ordered Cs0.5Rb0.5ZnP [P-3m1, no. 164], (11-20) facet, slab thickness = 4.1 Å by HLE16 -> electron affinity 1.48 eV
Ti3VO8 [C222, no. 21] by AM05 (remark: doubtful: it includes the strain energy of another functional's geometry) -> energy of formation -3.00 eV per atom
Ca6RuO8 [I4/mmm, no. 139], Ru_Ca^{0}, 30-atom supercell, referenced to the pure elements by BEEF-vdW (remark: doubtful: it includes the strain energy of another functional's geometry) -> defect formation energy 5.66 eV
MgCoNi2N [P4/mmm] by vdW-DF2 -> net moment 0.31 μB per atom
Zn2TiO4 [Fd-3m, no. 227] by DFT-LDA -> calculated widest gap near the Fermi level 3.302 eV, calculated gap between filled and empty levels 3.302 eV [observed: optical gap = 3.44 eV (cubic inverse spinel, direct Tauc plot, phase assigned within multiphase powder, diffuse reflectance Tauc plot)]
KP [P212121, no. 19], (100) facet, slab thickness = 9.0 Å by MS-PBEl -> ionization potential 2.41 eV
Zr6C3N2 [C2/m, no. 12], Va_N^{0}, 33-atom simulation cell by DFT-LDA -> density of states within about 0.4 eV of the Fermi level 0.314 states/eV per atom
Ti4N3 [I4/mmm, no. 139], (100) facet, slab thickness = 4.2 Å by hybrid DFT (HSE06) -> density of states within about 0.2 eV of the Fermi level 0.361 states/eV per atom
ordered SnS0.5Se0.5 [R3m, no. 160], Va_Sn^{0} (next to 3 S), 28-atom supercell, referenced to the pure elements by rVV10 -> defect formation energy 1.02 eV
ordered ZnS0.25Se0.25Te0.5 [Amm2, no. 38] by DFT (PBEsol) -> density 5.375 g/cm³, mean distance to the nearest neighbour 2.447 Å, lattice constant a 4.101 Å, lattice constant b 8.203 Å, lattice constant c 11.53 Å, mean distance from Zn to its 4 nearest neighbours 2.510 Å
Rb2BaCd2Se3S [Cm, no. 8] by hybrid DFT (HSE06) -> energy of formation -1.28 eV per atom
ZrIrIn5 [P4/mmm, no. 123], Hf_Zr, 1 out of 4 by hybrid DFT (HSE06) -> density of states within about 0.4 eV of the Fermi level 0.347 states/eV per atom
Zr2Mo3Si4 [P21/c, no. 14], (010) facet, slab thickness = 13.4 Å by AM05 (remark: doubtful: it includes the strain energy of another functional's geometry) -> surface energy 2.61 J/m²
wolframite NiWO4, (010) facet, slab thickness = 11.2 Å by hybrid DFT (HSE06) (remark: not the ground state) -> surface energy 0.92 J/m²
Co3RhCu4Al8 [Imm2, no. 44] by DFT (r2SCAN) -> volume 12.4 Å³ per atom
Li2UN2 [P-3m1, no. 164], (11-20) facet, slab thickness = 3.4 Å by hybrid DFT (HSE06) (remark: doubtful: it includes the strain energy of another functional's geometry) -> surface energy 0.96 J/m²
YWN3 [Pmc21, no. 26], N_i^{0}, 30-atom simulation cell by DFT (PBEsol) -> net spin moment of the cell 1 μB, largest spin moment on one atom 0.209 μB
SnSSe, neutral S-on-Se antisite in a sheet, 24-atom cell by rSCAN -> electron affinity 5.25 eV
IrCoPbO6 [P312, no. 149] by DFT-LDA -> density of states within about 0.4 eV of the Fermi level 0.690 states/eV per atom
TiNbV [P4/nmm] by hybrid DFT (HSE06) -> calculated band gap 0.00 eV
Sr5InAl8 [R-3m] by optB88-vdW -> density of states within about 0.4 eV of the Fermi level 0.457 states/eV per atom
ZrAg2 [I4/mmm, no. 139], (100) facet, slab thickness = 3.5 Å by TM -> work function 4.11 eV
Cs2K2HgAs2 [R-3m], neutral Hg-on-As antisite, 28-atom cell by DFT (r2SCAN) -> net spin moment of the cell 1 μB, largest spin moment on one atom 0.068 μB
Zn2SSe [Pmc21], neutral Zn vacancy (site 1 of 4), 32-atom cell, from the pure elements by hybrid DFT (HSE06) (remark: doubtful: it includes the strain energy of another functional's geometry) -> defect formation energy 4.23 eV
KAg2VO4 [I-42m, no. 121], (100) facet, slab thickness = 14.5 Å by hybrid DFT (HSE06) -> calculated smallest direct gap 2.657 eV
CdGaNO [Pca21], (110) surface, 8.9 Å film by DFT-LDA -> calculated band gap 0.76 eV
stannite-type CuMn2InSe4 [I-42m, no. 121], Ag_Mn, 1 out of 8 by mBEEF -> net spin moment of the cell 4 μB, largest spin moment on one atom 4.382 μB
Sc3C [Immm, no. 71] by r²SCAN-L -> density of states within about 0.4 eV of the Fermi level 1.069 states/eV per atom
SrAgZn2In [Imm2, no. 44], (100) facet, slab thickness = 8.7 Å by DFT (PBEsol) -> density of states within about 0.2 eV of the Fermi level 0.603 states/eV per atom
NbSeI [F-43m, no. 216], (110) facet, slab thickness = 9.4 Å by hybrid DFT (HSE06) (remark: doubtful: it includes the strain energy of another functional's geometry) -> surface energy 0.58 J/m²
Zr3NO [R-3, no. 148], Zr_i^{0}, 30-atom supercell, referenced to the pure elements by DFT-LDA (remark: doubtful: it includes the strain energy of another functional's geometry) -> defect formation energy 3.69 eV
HfTiGe [P-62m], (10-10) surface, 18.2 Å film by DFT (r2SCAN) -> mean distance to the nearest neighbour 2.663 Å, distance between the film's outermost nuclei 16.75 Å, shortest distance between two atoms 2.551 Å